Task: estimate the r2SCAN result for Fe3Ni4Ir in C2/m (remark: metallic, and in good metals electrons carry most of the heat).
Answer: K/μ 2.33, longitudinal sound velocity 5.64 km s⁻¹, shear wave velocity 2.95 km s⁻¹, average sound velocity 3.30 km s⁻¹, θD 434 K and minimum lattice thermal conductivity κ_min 1.3 W/m-K